Computed values

We ran GGA-PBEsol on the band of the torsion of OH bonded to Si (the higher in wavenumber of 2 such; one mode per cell) at the reacting site after the step O-H* + HfCl4 → O-HfCl3* + HCl on amorphous SiO2 surface carrying 4.1 × 10¹⁴ OH/cm² (cell covering 1.5 square nanometres) (remark: such values missed their lab check in r2SCAN+rVV10; one small patch, and a learned potential made the glass; the product may have lower forms; less sure, as it couples to atoms that were held) and found that its harmonic vibrational wavenumber ν̃ is 640 cm^-1. When the band of the scissor of NH2 bonded to Si (4 modes per cell) at the reacting site before the step N-H* + MoO2Cl2 → N-MoO2Cl* + HCl on NH2/H-terminated Si(100)-(2×1) (one of each per dimer, all NH2 on the same side of the dimer row) (cell covering 1.2 square nanometres) is calculated with rev-vdW-DF2, the intensity-weighted band center in the harmonic approximation is 1525 cm^-1. When an interstitial fluorine atom (F_i) in 4H-SiC (4H polytype, charge -1, C3v symmetry, local vibrational mode: the 2nd highest of 2 found about its light atoms, mostly of atoms other than the defect's F, 2-fold degenerate, in a phonon gap) is calculated with RPBE at r²SCAN's lattice (remark: its lab check passed, but had no case like this; further local modes may be missing), the ω_harm is 703 cm^-1. When the band of the bend of OH bonded to Ge (2 modes per cell) at the reacting site before the step O-H* + Hf(NMe2)4 → O-Hf(NMe2)3* + HNMe2 on OH/H-terminated Ge(100)-(2×1) (one of each per dimer, all OH on the same side of the dimer row) (cell covering 1.3 square nanometres) is calculated with rev-vdW-DF2, the intensity-weighted band center in the harmonic approximation is 915 cm^-1. When an interstitial hydrogen atom next to titanium incorporated on the silicon sublattice (H_i–Ti_Si) in beta-Si3N4 in P63/m (charge 0, Cs symmetry, local vibrational mode: the 2nd highest of 3, a bend or wag of H across its bond to N) is calculated with r2SCAN meta-GGA (remark: may lie within the host's longitudinal optical band), the ω_harm is 1141 cm^-1 and the mode wavenumber in the harmonic approximation (one N 1.03 Å from the defect's H labelled as ¹⁵N rather than ¹⁴N) is 1136 cm^-1. When the band of the umbrella of CH3 bonded to C (2 modes per cell) at the reacting site after the step O-H* + Hf(MeCp)2Me(OMe) → O-Hf(MeCp)2(OMe)* + CH4 on hydroxylated α-Al2O3(0001) surface with 15.3 bridging OH groups per nm² (cell covering 1.4 square nanometres) is calculated with r²SCAN+rVV10 (remark: such values missed their lab check in r2SCAN+rVV10; the product may have lower forms), the intensity-weighted band center in the harmonic approximation is 1386 cm^-1. When an interstitial hydrogen atom next to cadmium incorporated on the gallium sublattice (H_i–Cd_Ga) in wurtzite GaN (charge 0, Cs symmetry, local vibrational mode: the highest of 4, mainly a stretch of N-H) is calculated with RPBE at r²SCAN's lattice, the ω_harm is 3223 cm^-1. When titanium incorporated on the hafnium sublattice next to nitrogen incorporated on the oxygen sublattice (Ti_Hf–N_O) in monoclinic HfO2 (charge +2, at a 3-fold site of O, C1 symmetry, local vibrational mode: the only one, mainly a stretch of O-N) is calculated with HSE06 at r²SCAN's lattice (remark: its lab check passed, but had no case like this), the ω_harm is 1064 cm^-1.